Simulation summary

We ran r2SCAN+U on RuNi2CaO6 (R3) and found that its formation energy is -1.6 eV atom⁻¹.
We ran r2SCAN on Cu2Mg3Ca4 (C2/m) and found that its formation energy is -0.1 eV atom⁻¹.
We ran r2SCAN on ScCuGa (C2/m) and found that its formation energy is -0.5 eV atom⁻¹.
When HfMgCl6 (P-31c) is calculated with r2SCAN+rVV10, the formation energy is -2.2 eV atom⁻¹.
We ran r2SCAN on SnCo2La4 (Cc) and found that its formation energy is -0.2 eV atom⁻¹.
When Ga2YBa (P4/mmm) is calculated with r2SCAN, the formation energy is -0.5 eV atom⁻¹.
When ordered Rb0.5Na0.5Li3SiO4 (C2/m) is calculated with r2SCAN, the formation energy is -2.5 eV atom⁻¹.
We ran r2SCAN on Ni3La3Si2 (Pnma) and found that its formation energy is -0.7 eV atom⁻¹.
We ran r2SCAN+rVV10 on Sn2InNa2Cl7 (Imm2) and found that its formation energy is -1.4 eV atom⁻¹.
We ran r2SCAN on CaLaRu2Si2 (P4mm) and found that its formation energy is -0.8 eV atom⁻¹.
When PuI2F4 (P-1) is calculated with r2SCAN+rVV10, the formation energy is -2.7 eV atom⁻¹.
We ran r2SCAN on CuPrSb2 (P4/nmm) and found that its formation energy is -0.8 eV atom⁻¹.
When Ca2Ni3Zn (P63/mmc) is calculated with r2SCAN, the formation energy is -0.2 eV atom⁻¹.
We ran r2SCAN on ZnTlRbF6 (P312) and found that its formation energy is -2.4 eV atom⁻¹.
We ran r2SCAN on AgPd5As2 (Immm) and found that its formation energy is -0.3 eV atom⁻¹.
We ran r2SCAN+rVV10 on Sr2AgN (R-3m) and found that its formation energy is -0.5 eV atom⁻¹.
We ran r2SCAN on PtY3Se2 (Fddd) and found that its formation energy is -1.8 eV atom⁻¹.
As measured, CaZrO3 (Pnma) has a formation enthalpy of -1766.9 kJ/mol (298 K). When CaZrO3 (calcium zirconate) (Pbam) is calculated with r2SCAN, the formation energy is -3.6 eV atom⁻¹.
We ran r2SCAN+rVV10 on Zr2Ba3S7 (P42/mnm) and found that its formation energy is -2.2 eV atom⁻¹.
In experiments on BaCO3 (Pnma), the formation enthalpy is -1213 kJ/mol, or -2.5144 eV/atom (witherite, 298 K). When witherite (barium carbonate) is calculated with r2SCAN, the formation energy is -2.5 eV atom⁻¹.
When La2Fe2Al (P4/mbm) is calculated with r2SCAN, the formation energy is 0.0 eV atom⁻¹.
We ran r2SCAN on WCa2BaN4 (Pbca) and found that its formation energy is -1.2 eV atom⁻¹.
When Na3VCO7P (P21/m) is calculated with r2SCAN+U, the formation energy is -2.3 eV atom⁻¹.
We ran r2SCAN on MnCoSb (P4/nmm) and found that its formation energy is -0.2 eV atom⁻¹.
We ran r2SCAN+rVV10 on Ba4Sb4Se11 (Pnnm) and found that its formation energy is -1.2 eV atom⁻¹.
When C5H12ClNO (P21/c) is calculated with r2SCAN+rVV10, the formation energy is -0.3 eV atom⁻¹.
When Cu3Y2Ca (P4/mmm) is calculated with r2SCAN, the formation energy is -0.2 eV atom⁻¹.
When CaTlGeCl5 (C2/c) is calculated with r2SCAN+rVV10, the formation energy is -1.7 eV atom⁻¹.
We ran r2SCAN on La4Sc (R-3m) and found that its formation energy is 0.0 eV atom⁻¹.
When ZnAgScLa (F-43m) is calculated with r2SCAN, the formation energy is -0.2 eV atom⁻¹.
We ran r2SCAN on CdBa3Te2O9 (P-3m1) and found that its formation energy is -2.1 eV atom⁻¹.
We ran r2SCAN+U+rVV10 on CoCm7Cl12 (R-3) and found that its formation energy is -1.9 eV atom⁻¹.